Calculated properties

- Nb2W2S3Se5 in P3m1: PBE+D3(BJ) mean density of states in a window of roughly ±0.4 eV centred on E_F 0.368 states/eV per atom
- TiZrBiNaO₆ in #8: TPSS (remark: doubtful: it includes the strain energy of another functional's geometry) E_form -2.47 eV per atom
- ordered Ge₀.₈₇₅Si₀.₁₂₅ in #146, neutral point defect v_Ge (site 2 of 3), 32-atom cell, Si-rich growth conditions: GGA-PBEsol (remark: doubtful: it includes the strain energy of another functional's geometry) defect formation energy 0.83 eV
- sodium tantalate in #161, (11-20) slab, film thickness 5.5 Å: rev-vdW-DF2 VBM depth below vacuum 5.96 eV